Within r2SCAN, Y2TeS (space group R3m) is found to have a ΘD (elastic) of 333.9 K.
Within PBEsol, In3GaAsSb3 (space group Pm) is found to have a ΘD (elastic) of 211.6 K.
CsSnTe2S (space group P1) was studied in PET-OMat-S (machine-learned potential), where its ΘD (elastic) equals 94.46 K.
Sc3HfN4 (space group Cmmm) was studied in PBEsol, where its ΘD (elastic) equals 750.5 K.